When Cs₁₀Rb₂TiPb₅Sn₃S₄ (P1̄) is calculated with r²SCAN+rVV10, the net magnetic moment is 0.00 μB/atom.
When Sc₂Zr₅O₁₀Se₂S (R3m) is calculated with HSE06, the calculated band gap is 1.84 eV.